First-principles data

r²SCAN+rVV10//rev-vdW-DF2 predicts that the elementary step SiH3I* + * → SiH3* + I* on Mo(321) (remark: the same calculation in rev-vdW-DF2 missed its lab check; it probably has a faster way to split; no saddle, as the path falls straight to the products; a reactant or product has no intact minimum) has an apparent barrier along the proposed path, referenced to the gas-phase reactant of -2.47 eV. r²SCAN+rVV10//rev-vdW-DF2 gives the elementary step SiH4* + * → SiH3* + H* on Ru(10-15) (remark: the same calculation in rev-vdW-DF2 missed its lab check; it probably has a faster way to split; no saddle, as the path falls straight to the products; a reactant or product has no intact minimum) an apparent barrier along the proposed path, referenced to the gas-phase reactant of -3.19 eV.